## In-Ga-O in the amorphous phase (In:Ga at. ratio 1:5), Ga atom (bonded to 5 O; 2.58 Å from the defect) at interstitial H (charge -1; as a hydroxyl; nearest metals Ga at 2.6 Å, Ga at 2.6 Å, Ga at 2.7 Å, Ga at 2.8 Å and Ga at 3.0 Å)
DFT (r2SCAN) results
remark: such values missed their lab check; a learned potential made the glass; metals trap two of the electrons, and in HSE06 such forms are almost never as stable as charge +1; includes a lasting rearrangement of the glass
quadrupole interaction constant C_Q of the ⁷¹Ga nucleus: 16.0 MHz
asymmetry parameter of the nuclear quadrupole interaction: 0.28

## Ga-Zn-O in the amorphous phase (Ga:Zn at. ratio 5:1), Ga atom (bonded to 4 O at 1.83 to 1.86 Å) (the lower in coupling of 2 such), defect-free quenched configuration #6
HSE06 on r²SCAN geometries results
remark: such values missed their lab check; a learned potential made the glass
quadrupole interaction constant C_Q of the ⁷¹Ga nucleus: -13.0 MHz

## glassy Ga2O3, Ga atom (bonded to 4 O; 3.01 Å from the defect) at an O vacancy holding one H (charge +1; as H on metal; the missing O was bonded to 3 Ga; nearest metals Ga at 1.7 Å, Ga at 1.9 Å, Ga at 2.3 Å, Ga at 3.0 Å and Ga at 3.7 Å)
DFT (r2SCAN) results
remark: such values missed their lab check; a learned potential made the glass
quadrupole interaction constant C_Q of the ⁷¹Ga nucleus: 14.5 MHz
asymmetry parameter of the nuclear quadrupole interaction: 0.64

## amorphous In-Ga-Zn oxide (In:Ga:Zn = 1:4:1), Ga atom (bonded to 4 O; 3.56 Å from the defect) at an O vacancy (charge +2; the missing O was bonded to 3 Ga; nearest metals Ga at 2.4 Å, Ga at 2.8 Å, Ga at 2.9 Å, Ga at 3.2 Å and Ga at 3.3 Å)
HSE06 on r²SCAN geometries results
remark: such values missed their lab check; a learned potential made the glass; includes a lasting rearrangement of the glass; the sign means little, as η is near 1
quadrupole interaction constant C_Q of the ⁷¹Ga nucleus: -20.6 MHz